First-principles data

| compound | symmetry | case | functional | remark | result |
|---|---|---|---|---|---|
| IGZO | P2/m | P_O, Ga and Zn ordered in rows, charge +1, C1 but nearly Cs symmetry, local vibrational mode: the only one, mainly a stretch of O-P | r2SCAN meta-GGA | its lab check passed, but had no case like this; the structure may be metastable in r2SCAN; may lie within the host's longitudinal optical band | isotope shift of the harmonic wavenumber (¹⁸O in place of ¹⁶O at an O 1.70 Å from the defect's P) -11.8 cm-1 |
| Y2AlGe3 | Pnma | DFT-r2SCAN optimised structure, b0 < a0 < c0 | r²SCAN+SOC | - | mean Fermi velocity 4.67 ×10⁵ m/s |
| decomposition of surface-bound MoO(OH)I2 to surface-bound MoO2I2 and hydrogen adatom on Mo(110) | - | - | RPBE//rev-vdW-DF2 | this method puts whole depositions too far uphill | reaction energy (each species adsorbed separately) -1.06 eV |
| glassy SiO2 | - | one Kr atom | transition-state theory on rev-vdW-DF2 on r²SCAN+rVV10 geometries | not checked against measurements; a learned potential made the glass; may hold only below about 10^5 Pa; uncertain by an order of magnitude or more | log10 of the permeability in mol/(m s Pa) (dilute gas, 25 °C, median over 5 cells) -44.0 |
| amorphous InGaZnO_x (In/Ga/Zn molar ratio 1/3/6) | - | O atom (bonded to 1 Ga and 3 Zn at 1.85 to 2.13 Å), defect-free, melt-quenched sample 4 | HSE06 on r²SCAN geometries | such values missed their lab check; a learned potential made the glass | quadrupole coupling C_Q of ¹⁷O 1.98 MHz |
| alpha-alumina | R-3c | Ca_Al, spin magnetic moments of 1 and 0 μB in charge states 0 and -1, respectively | HSE06 hybrid DFT | from an extrapolated curve; such values missed their lab check | relaxation energy (charge 0, from the geometry of charge -1) 1.12 eV; Huang Rhys factor (charge 0, from the geometry of charge -1) 17 |
| hydroxylated monoclinic ZrO2(-111), with 4.5 bridging OH per nm² | - | etch step *Zr + *OH + HCl(g) + H2O(g) → *Zr-Cl + H2O(g) + H2O(g) (HCl turning OH into H2O, with H2O as the proton's relay), surface unit cell of 1.33 nm² | r²SCAN+rVV10 | - | zero-point correction to the reaction energy (from the separated reactants to the separated products) 0.04 eV |
| wurtzite GaN doped with 20.8% Sc on the cation sites | - | fully relaxed, one Ga38Sc10N48 SQS, uniform switching through the layered hexagonal (P6_3/mmc) structure | r2SCAN meta-GGA | - | spontaneous polarization (half the charge switched along c) 123.5 μC/cm² |
| polar orthorhombic (Pca21) Hf0.5Zr0.5O2 with Sc on 6.25% of the cation sites and F on 3.12% of the anion sites | - | stress-free, one quasi-random Hf15Zr15Sc2O62F2 cell, uniform polarization reversal with the polar and spacer layers swapping roles | DFT (PBEsol) | not checked against measurements; another path to the same state is lower | switching barrier 105.6 meV per formula unit |
| clean (110) surface of NiAl | - | Al atom (bonded to C and 2 Cl, and to Ni of the surface) of intact adsorbed AlMeCl2, coverage 1.08 × 10¹⁴ cm⁻² | r²SCAN+rVV10 | - | bond length Al-C 1.94 Å; bond length Al-Cl 2.29 Å; bond length Al-Ni (to the surface) 2.36 Å; height above the adsorbate-free surface's top heavy atom 2.2 Å |
| near-interface N dangling bond back-bonded to three Ga for SiO2 on polar GaN faces | - | 0.8 Å into the GaN from interface 2, the N face, (000-1), of GaN against SiO2, total charge 0, reaction: N• + H2 → N-H + H | HISS | one path at one site in one model; a higher saddle may be missing; not checked against measurements | energy of the transition state relative to the neutral dangling bond alone and H2 in the gas 0.61 eV |
| CaPd2P2 | I4/mmm | - | r²SCAN+SOC | not checked against measurements | ballistic conductance per area (across the (001) plane) 0.656 ×10¹⁵ S/m²; ballistic conductance per area (across the (100) plane) 0.485 ×10¹⁵ S/m²; ballistic conductance per area (across the (110) plane) 0.497 ×10¹⁵ S/m²; ballistic conductance per area (across the (101) plane) 0.532 ×10¹⁵ S/m²; ballistic conductance per area (across the (111) plane) 0.512 ×10¹⁵ S/m²; ballistic conductance per area (mean over all planes) 0.565 ×10¹⁵ S/m² |
| Heusler Ni2ZnGe | - | J ⟂ [10-1] within the (111) surface plane, single crystal, Fuchs-Sondheimer-type diffuse surfaces with p = 0 | r²SCAN + a Boltzmann size-effect model | not checked against measurements; its bulk resistivity comes from a calculation that missed its lab check | thin-film resistivity at 295 K (5 nm thick) 21.8 μΩ cm; thin-film resistivity at 295 K (10 nm thick) 18.0 μΩ cm; thin-film resistivity at 295 K (20 nm thick) 16.0 μΩ cm |
| monoclinic hafnium oxide | - | Al_Hf-N_O associate, charge +3, spin 1/2, on the O site with 3 Hf at a mean 2.08 Å, about C1 symmetry, nucleus: O with 1 Al at 1.85 Å and 3 Hf at 2.19 to 2.26 Å, 2.61 Å from the atom with the most spin | DD-PBE0 on HSE06 geometries | - | isotropic ¹⁷O hyperfine coupling a -2.20 MHz; axial ¹⁷O hyperfine coupling b (A∥ = a + 2b) -2.24 MHz; quadrupole coupling eQVzz/h of ¹⁷O 1.16 MHz; net spin on the atom (in its Voronoi cell) 0.012 electrons |
| reaction Ga(SH)(g) + e⁻ → Ga⁺(g) + SH(g) + 2e⁻ | - | - | B2GP-PLYP-D3(BJ)//ωB97X-D3(BJ) | not checked against measurements | thermochemical threshold energy at 0 K 9.51 eV |
| Al on Ga's site with added F near the interface of amorphous SiO2 on amorphous InGaZnO4 (model 2) | - | 4.1 Å into the amorphous InGaZnO4 from interface 1 | HISS | one site in one model; not checked against measurements | binding energy (positive if bound) relative to a free F atom (charge 0 before and after) 1.25 eV |
| a-In-Ga-O (cation ratio In:Ga = 2:1) | - | In atom (with a share of the trapped electrons; neighbours O at 2.08, 2.12 and 2.22 Å; nearest metal In at 2.79 Å; 1.71 Å from the defect) at an O vacancy (charge 0; the missing O was bonded to 3 In and 1 Ga; nearest metals In at 1.7 Å, In at 2.0 Å, Ga at 2.2 Å, In at 2.7 Å and Ga at 3.3 Å) | LAK ΔSCF on r²SCAN geometries | not checked against measurements; a learned potential made the glass; includes a lasting rearrangement of the glass | core-level In 3d binding-energy shift (relative to its element's mean in the defect-free film) -0.16 eV |
| gas-phase dissociation MoO2(NMe2)2 → MoO(NMe2)2 + O | - | - | PBE0-D3(BJ)//ωB97X-D3(BJ) | not checked against measurements | bond dissociation energy at 0 K 6.66 eV |
| interstitial O2 molecule in amorphous In-Ga-Zn oxide (In:Ga:Zn = 2:3:1) | - | site adjoining a void, optimized at q = 0 to O2 of spin multiplicity 3, one O with a 2.53 Å bond to In, the other with no M–O bond, εF at the CBM, chemical potential from O2 gas | DD-PBE0 | a learned potential made the glass; not checked against measurements, and a related check on crystals missed; without dispersion; one site in one model | formation energy (charge 0) 0.99 eV; formation energy (charge -1) -0.39 eV; formation energy (charge -2) -1.42 eV |
| reaction NbCp(CO)4(g) + 2 SiH4(g) → NbSi2(s) + 5/2 C2H2(g) + 4 CO(g) + 4 H2(g) | - | - | ωB97M(2) with measured sublimation enthalpies and rev-vdW-DF2's formation energy of the solid | the same calculation in ωB97M-V missed its lab check | reaction enthalpy at 298 K 5.25 eV |
| N2O on the (111) surface of rhodium | - | - | optB88-vdW//rev-vdW-DF2 | the same calculation in rev-vdW-DF2 missed its lab check on binding energies | harmonic free energy of adsorption at 10 Pa (200 °C) 0.59 eV; harmonic free energy of adsorption at 10 Pa (300 °C) 0.84 eV; harmonic free energy of adsorption at 10 Pa (400 °C) 1.08 eV |
| chlorine-covered silicon (001)-2×1 surface containing rebonded SB steps | - | reaction SiH3(g) + Cl* → SiH3Cl(g) (abstraction by a radical) at a surface Si atom that is rebonded to a step, surface cell area 4.73 nm² | r²SCAN+rVV10 | not checked against measurements; an electron probably moves on adsorption; the surface has already gained unpaired spins | adsorption energy before reaction (negative if bound) -0.75 eV |
| splitting of a free PHCl molecule into neutral PH and Cl fragments | - | - | r²SCAN-D4//ωB97X-D3(BJ) | not checked against measurements | bond dissociation energy at 0 K 3.38 eV |
| Cu2O(100) with 5.6 bridging OH per nm² (a model of copper's native oxide) | - | MoF6 adsorbed, 1.43 nm² cell | r²SCAN+rVV10 | a structure isn't fully relaxed; an electron probably moves on adsorption; the adsorbed molecule is an ion | change in the cell's dipole moment on adsorption (positive if its positive end points outward) -0.86 e Å; zero-point correction to the adsorption energy -0.01 eV; harmonic entropy of adsorption (250 °C, 1 bar) -132 J/(mol K) |
| decomposition of surface-bound CH3CH2CH2 to surface-bound CH3CHCH2 and hydrogen adatom on Co(0001) | - | - | harmonic transition-state theory on r²SCAN+rVV10//rev-vdW-DF2 | the same calculation in rev-vdW-DF2 missed its lab check on barriers | log10 of the forward rate constant in s⁻¹ (200 °C) 12.3; log10 of the forward rate constant in s⁻¹ (300 °C) 12.4; log10 of the forward rate constant in s⁻¹ (400 °C) 12.5; log10 of the backward rate constant in s⁻¹ (300 °C, per site at unit coverages) 8.4 |
| wet-etch step in which aqueous HF2⁻ and NH4⁺ together break the Si-O bond of the SiO2 model Si(OSiH3)2F-OSiH3 | - | 3 additional explicit water molecules, 1 M preassociated etchant, associative pathway | B3LYP-D4/C-PCM | this method missed its lab check | Gibbs energy rise at 25 °C (between the two points that set ωB97M-V's barrier) 72.5 kJ/mol |
| PdAl2 | Fm-3m | - | TASK | not checked against measurements | Fermi surface area summed over both spins 38.6 Å⁻²; mean Fermi velocity 12.5 ×10⁵ m/s; density of states at the Fermi level 0.342 states/(eV atom) |
| transition state of the gas-phase reaction Hf(CH3O)(MeCp)2(CH3) + cyclo[NHSiH2NHSiH2] → Hf(cyclo[NSiH2NHSiH2])(MeCp)2(CH3) + CH3OH | - | singlet path; second reactant: a molecular model of a silazane ring of two Si; surface modeled: silicon nitride | ωB97X-D3(BJ) | - | magnitude of the imaginary frequency 818 cm-1; total Hirshfeld charge on the first reactant's atoms 0.08 e |
| gas-phase ion-pair formation e⁻ + Ti(NH2)2(NMe2) → Ti(NH2)(NMe2)⁺ + NH2⁻ + e⁻ | - | - | PBE0-D3(BJ)//ωB97X-D3(BJ) | not checked against measurements | thermochemical threshold energy at 0 K 9.45 eV |
| gas-phase dissociative ionization e⁻ + Ta(SiMe3)Cl4 → TaCl4⁺ + SiMe3 + 2 e⁻ | - | - | PBE0-D3(BJ)//ωB97X-D3(BJ) | not checked against measurements | thermochemical threshold energy at 0 K 9.20 eV |
| a-In-Zn-O (cation ratio In:Zn = 1:1) | - | Zn atom (bonded to 4 O; to 5 O without the defect; 3.51 Å from the defect) at interstitial H (charge +1; as a hydroxyl; nearest metals Zn at 2.2 Å, Zn at 2.3 Å, In at 2.4 Å, Zn at 2.8 Å and In at 2.9 Å) | r2SCAN meta-GGA | not checked against measurements; a learned potential made the glass; without the cell's charged background, about 0.2 eV higher per unit of positive charge; with the core hole its sign may differ | initial-state Zn 1s binding-energy shift (relative to its element's mean in the defect-free film) -0.04 eV; initial-state Zn 1s binding-energy shift (relative to the same atom without the defect) 0.25 eV |
| splitting of a free Hf(SiCl3)Cl3 molecule into neutral Hf(SiCl3)Cl2 and Cl fragments | - | - | B2GP-PLYP-D3(BJ)//ωB97X-D3(BJ) | not checked against measurements | bond dissociation energy at 0 K 5.49 eV |